DFT results

crystal	system	functional	remark	result
zinc blende ZnO with Mg on 75% of the cation sites	stress-free, one quasi-random Mg36Zn12O48 cell	r²SCAN+rVV10	-	mean Bader net atomic charge on magnesium 1.73 e; mean Bader net atomic charge on zinc 1.25 e; mean Bader net atomic charge on oxygen -1.61 e
Mg-doped Pbcn HfO<sub>2</sub> (3.12 cat.% Mg) with compensating O vacancies on 1.56% of O sites	epitaxial constraint: polar phase (001), biaxial strain -2%, orientation of lowest energy for this phase, 1 SQS, Hf<sub>31</sub>MgO<sub>63</sub>	r²SCAN+rVV10	-	mean Bader net atomic charge on magnesium 1.76 e; mean Bader net atomic charge on hafnium 2.73 e; mean Bader net atomic charge on oxygen -1.37 e
tetragonal P42/nmc ZrO<sub>2</sub> with Mg substituting 3.12% of the cation sites and charge-compensating vacancies on 1.56% of the O sites	epitaxial constraint: polar phase (111), biaxial strain +2%, orientation of lowest energy for this phase, 1 SQS, Zr<sub>31</sub>MgO<sub>63</sub>	r²SCAN+rVV10	the tetragonal cell is distorted, and is tetragonal only on average	mean Bader net atomic charge on magnesium 1.77 e; mean Bader net atomic charge on zirconium 2.69 e; mean Bader net atomic charge on oxygen -1.35 e
monoclinic (P21/c) Hf0.5Zr0.5O2 with Mg on 9.38% of the cation sites and compensating vacancies on 4.69% of the O sites	stress-free, one quasi-random Zr15Hf14Mg3O61 cell	r²SCAN+rVV10	-	mean Bader net atomic charge on magnesium 1.77 e; mean Bader net atomic charge on hafnium 2.71 e; mean Bader net atomic charge on zirconium 2.67 e; mean Bader net atomic charge on oxygen -1.37 e
Hf<sub>0.5</sub>Zr<sub>0.5</sub>O<sub>2</sub> (polar orthorhombic Pca2₁) doped with Mg on 3.12% of the cation sublattice and charge-balanced by vacancies on 1.56% of O sites	(111) film, +1% epitaxial strain, one Zr<sub>16</sub>Hf<sub>15</sub>MgO<sub>63</sub> SQS supercell	r²SCAN+rVV10	-	mean Bader net atomic charge on magnesium 1.77 e; mean Bader net atomic charge on hafnium 2.73 e; mean Bader net atomic charge on zirconium 2.69 e; mean Bader net atomic charge on oxygen -1.36 e